First-principles data

Compound  Symmetry  Method  Formation energy [eV per atom]
normal spinel MgIn2S4  -  r2SCAN+rVV10  -1.1
Pr12Si5Se28  P1  r2SCAN+rVV10  -1.7